{"compound": "β-indium monoselenide", "system": "F on the Se site (F_Se)", "method": "r2SCAN+rVV10 with HSE06 band edges", "remark": "further charges may be stable", "E_ZPL (hole capture, initial charge -1) [eV]": 0.79, "relaxation energy for hole capture in charge state -1 [eV]": 0.36, "average phonon energy ⟨ħω⟩ for hole trapping at a defect of charge -1 [meV]": 16, "Huang–Rhys factor (lower bound) for hole capture in the -1 charge state": 23.5, "classical barrier for nonradiative hole capture in charge state -1 [eV]": 0.13, "luminescence band maximum for radiative capture of a hole by the defect with charge -1 [eV]": 0.43}
{"compound": "CuC₃NH₄I", "space_group": "P1̄, #2", "system": "N-site vacancy (V_N)", "method": "r2SCAN+rVV10 with HSE06 band edges", "acceptor level (1-/0) above Ev [eV]": 1.27, "acceptor level (1-/0) below Ec [eV]": 0.75}
{"compound": "YCuTe₂", "space_group": "P3m1, #156", "system": "Cu-site vacancy (V_Cu), growth conditions most conducive to defect formation", "method": "r2SCAN+rVV10 with HSE06 band edges", "defect formation energy at the valence band maximum (q = 0) [eV]": 0.18, "defect formation energy at the valence band maximum (q = -1) [eV]": 0.20}
{"compound": "monoclinic ZrO2", "space_group": "P21/c", "system": "Ca on Zr's site next to Sr on Zr's site", "method": "HSE06", "remark": "the host may rearrange around Ca_Zr–Sr_Zr(-2); the host may rearrange around Sr_Zr(0)", "pairing energy for (Ca_Zr–Sr_Zr)[2-] from Ca_Zr[2-] + Sr_Zr[0] (energy cost of separating the pair) [eV]": 0.98}
{"compound": "AgHg2AlTe4", "space_group": "I-42m", "system": "Ni on Al's site", "method": "HSE06", "acceptor level (1-/0) above Ev [eV]": 0.15, "acceptor level (1-/0) below Ec [eV]": 0.82}
{"compound": "Mg₀.₂₃₈Y₀.₇₆₂NiSb", "space_group": "F4̄3m, #216", "system": "random mixed crystal", "method": "r2SCAN", "formation energy per atom [eV atom⁻¹]": -0.83}
{"compound": "Rb3NaTiO4", "space_group": "P21/c", "system": "(10-1) surface, ending in Na over Rb, from the bulk band edges", "method": "HSE06", "ionisation energy [eV]": 4.72}
{"compound": "2H-molybdenum(IV) sulfide", "system": "Al on the Mo site (Al_Mo)", "method": "r2SCAN+rVV10 with HSE06 band edges", "remark": "further charges may be stable", "zero-phonon line (ZPL) for electron capture at q = 0 [eV]": 1.05, "lattice relaxation energy for electron capture by the 0 charge state [eV]": 0.04, "photoluminescence peak energy for radiative recombination of a conduction-band electron with the defect in charge state 0 [eV]": 1.01, "spectral width of the emission at T = 300 K (e⁻ capture, initial q = 0) [eV]": 0.10}
{"compound": "Li₃Zn₂SbO₆", "space_group": "C2/m, #12", "system": "antisite Li on the Zn sublattice (Li_Zn)", "method": "DD-RSH-CAM", "remark": "further charges may be stable", "transition level (1-/1+) above Ev [eV]": 1.54, "transition level (1-/1+) below Ec [eV]": 4.82}
{"compound": "ZnSi₀.₂₅Sn₀.₇₅As₂", "space_group": "I4̄2d, #122", "system": "random mixed crystal", "method": "r2SCAN+rVV10", "mixing energy per atom (ΔE_mix) [meV/atom]": 8.5, "enthalpic interaction parameter [eV per shared site]": 0.182, "D_calc [g/cm³]": 5.39, "excess volume over the linear Vegard interpolation between end members [%]": 0.0}
{"compound": "La₈Bi₄SbTe₃", "space_group": "R3̄m, #166", "system": "(0001) facet, terminated by half a layer of La over 4 Bi", "method": "r2SCAN+rVV10", "electron work function [eV]": 1.80}
{"compound": "half-Heusler ScPdSb", "space_group": "F-43m", "system": "Sb vacancy, in the growth that favours it most", "method": "r2SCAN with HSE06 band edges", "remark": "further charges may be stable", "defect formation energy at the valence band maximum (q = +1) [eV]": 2.92, "defect formation energy at the valence band maximum (q = 0) [eV]": 3.02, "defect formation energy at the valence band maximum (q = -3) [eV]": 4.62}
{"compound": "TaW", "space_group": "Fd3̄m, #227", "system": "(100) facet, terminated by half a layer of TaW over TaW", "method": "r2SCAN", "direction-averaged surface stress (tensile positive) [N/m]": 3.0}
{"compound": "CoSBr", "space_group": "Pmmn, #59", "method": "r2SCAN+rVV10", "distance to the convex hull [meV/atom]": 63, "E_coh [eV atom⁻¹]": 3.69, "D_calc [g/cm³]": 4.84}
{"compound": "α-magnesium pyrovanadate", "system": "Mo on the vanadium site (Mo_V), Wyckoff 4e, x = 0.36, y = 0.74, z = 0.03", "method": "DD-RSH-CAM", "remark": "further charges may be stable", "donor level (0/1+) above Ev [eV]": 4.69, "donor level (0/1+) below Ec [eV]": 1.98}
{"compound": "thallium bismuth telluride (TlBiTe₂)", "space_group": "R3̄m, #166", "system": "antisite Bi on the Tl sublattice (Bi_Tl), growth conditions most conducive to defect formation", "method": "r2SCAN+rVV10 with HSE06 band edges", "remark": "further charges may be stable", "defect formation energy at the valence band maximum (q = +2) [eV]": -0.24, "defect formation energy at the valence band maximum (q = +1) [eV]": 0.42, "defect formation energy at the valence band maximum (q = 0) [eV]": 1.09}
{"compound": "Bi₂Mg₄O₉", "space_group": "P3̄c1, #165", "system": "(0001) facet, terminated by Mg over 3 O, from the bulk band edges", "method": "r2SCAN", "ionisation energy [eV]": 6.09}
{"compound": "HfAu", "space_group": "P4/nmm, #129", "system": "(100) facet, terminated by HfAu over HfAu", "method": "r2SCAN", "electron work function [eV]": 3.63}
{"compound": "copper aluminum sulfide (CuAlS₂)", "space_group": "P4̄m2, #115", "system": "Cu-site vacancy (V_Cu)", "method": "r2SCAN with HSE06 band edges", "acceptor level (1-/0) above Ev [eV]": 0.23, "acceptor level (1-/0) below Ec [eV]": 2.53}
{"compound": "Ru₀.₂₅Cr₀.₇₅O₂", "space_group": "P4₂/mnm, #136", "system": "random mixed crystal", "method": "r2SCAN+U", "mixing energy per atom (ΔE_mix) [meV/atom]": -0.8, "enthalpic interaction parameter [eV per shared site]": -0.012, "net spin magnetic moment per atom [μB per atom]": 0.57, "D_calc [g/cm³]": 5.41, "excess volume over the linear Vegard interpolation between end members [%]": 1.2}
{"compound": "Sr₃Te₂S", "space_group": "P3̄m1, #164", "system": "(101̄1) facet, terminated by half a layer of Sr over Te, Sr and S, from the bulk band edges", "method": "HSE06", "ionisation energy [eV]": 4.40}
{"compound": "La3GaO", "space_group": "Pm-3m", "system": "(100) surface, ending in La2O over LaGa", "method": "r2SCAN+rVV10", "electron work function [eV]": 2.77}
{"compound": "Ba₄TiSb₄", "space_group": "P4₂/nmc, #137", "system": "Ba-site vacancy (V_Ba), growth conditions most conducive to defect formation", "method": "r2SCAN+rVV10 with HSE06 band edges", "ΔHf (EF = E_VBM + Eg/2) [eV]": 2.11}
{"compound": "T-phase Mg₃Mn₂Al₁₈", "system": "(100) facet, terminated by 2 Al over 4 Al (out of MgAl₄) and 2 Al", "method": "r2SCAN", "electron work function [eV]": 4.37}
{"compound": "CuAu-I ordered InGaAs2", "space_group": "P-4m2", "system": "Be on Ga's site next to Sn on In's site, an ordered alloy", "method": "HSE06", "remark": "Be_Ga–Sn_In(0) can rearrange into a lower defect", "pairing energy for (Be_Ga–Sn_In)[0] from Be_Ga[1-] + Sn_In[1+] (energy cost of separating the pair) [eV]": 0.27}
{"compound": "lutetium nickelate perovskite", "space_group": "P2₁/c, #14", "system": "(001) facet, terminated by half a layer of O over Ni, from the bulk band edges", "method": "r2SCAN", "E_vac − E_CBM [eV]": 5.32}
{"compound": "CaBiO(PO₄)", "space_group": "P1̄, #2", "system": "(010) facet, terminated by O over P", "method": "r2SCAN", "surface energy σ [J m-2]": 0.70}
{"compound": "Ga2Al2As2O9", "space_group": "Pbam", "system": "As vacancy", "method": "r2SCAN with HSE06 band edges", "remark": "further charges may be stable", "spectral width of the emission at T = 300 K (e⁻ capture, initial q = -2) [eV]": 0.77}
{"compound": "Zr2Pd2Au", "space_group": "Cmcm", "system": "(110) surface, ending in Pd over Zr", "method": "r2SCAN", "direction-averaged surface stress (tensile positive) [N/m]": 1.7}
{"compound": "TiRu₃O₈", "space_group": "Immm, #71", "system": "dilute B on the O site (B_O)", "method": "r2SCAN", "enthalpy of solution at saturation [eV]": 5.55, "misfit volume ΔV [Å³ per solute atom]": 3.4}
{"compound": "Sr2Au4GaSi3", "space_group": "P-4m2", "system": "(112) surface, ending in AuSi over Sr2Au2GaSi", "method": "r2SCAN", "electron work function [eV]": 3.77}
{"compound": "rubidium hypophosphite (RbH₂PO₂)", "space_group": "Pnma, #62", "system": "H-site vacancy (V_H), direct coordinates -0.02 0.25 0.55, Wyckoff symbol 4c", "method": "r2SCAN with HSE06 band edges", "remark": "From another starting structure this defect rearranged the whole cell, so a lower form exists, its energies are upper limits, and its levels may be wrong", "no. of unpaired e⁻ (charge +1)": 0.00, "no. of unpaired e⁻ (charge 0)": 1, "no. of unpaired e⁻ (charge -1)": 0.00}